crystal	symmetry	system	method	remark	result
tetragonal La2Ir3NiP4	P-4m2, #115	sheared by +3.6% between the [110] and [001] axes	SCAN+rVV10	doubtful: the cells may differ in a second way, such as a distortion that only some of them made, so their differences needn't come from the stated change	density of states within about 0.2 eV of the Fermi level 0.541 states/eV per atom
cubic La2Ni2O7	Fd-3m, #227	-	HSE06 hybrid DFT	-	lattice constant a 10.16 Å; density 6.417 g/cm³; mean distance to the nearest neighbour 2.010 Å
trigonal Ga2AlN2P	P3m1, #156	-	PET-OMat-S (machine-learned potential)	-	lowest optical phonon at the zone centre (negative if imaginary) 95.67 cm⁻¹
monoclinic C6H4BBrO2	C2/c, #15	(001) biaxial strain, ε = -2.25%	DD-r2SCANH	-	calculated smallest direct gap 6.454 eV
K2SnHfSe4	P-1	-	r2SCAN meta-GGA	-	calculated band gap 0.00 eV
tetragonal Fe2CrCSn	P4/mmm, #123	-	DFT (PBEsol)	-	elastic constant C13 113.1 GPa; elastic constant C33 482.1 GPa; elastic constant C44 98.31 GPa; largest spin moment on one atom 1.229 μB; orbital moment of the most magnetic element 0.009 μB; Poisson's ratio (Hill average) 0.261
layered LiNiO2	-	4 GPa	r2SCAN meta-GGA	-	change in volume -2.609 %
monoclinic CrZn6Ga6	C2/m, #12	-	DFT-LDA	doubtful: it includes the strain energy of another functional's geometry	formation energy 0.08 eV/atom
rhombohedral Cu2CrI6	R3, #146	-	rev-vdW-DF2	-	net magnetic moment 0.30 μB/atom
Mg2ZnO3	P-3m1	-	rigid-ion Morse (force field)	-	shear modulus (Hill average) 104.6 GPa; Young's modulus (Hill average) 261.7 GPa; elastic constant C11 317.6 GPa; elastic constant C12 106.7 GPa; elastic constant C13 101.2 GPa; elastic constant C33 323.4 GPa
trigonal RbAg2TlSe2	P-3m1, #164	-	DFT (PBEsol)	without LO-TO splitting	highest zone-center phonon frequency 156 cm-1
tetragonal MnCuZn6	P4/mmm, #123	-	OFR2	-	calculated band gap 0.00 eV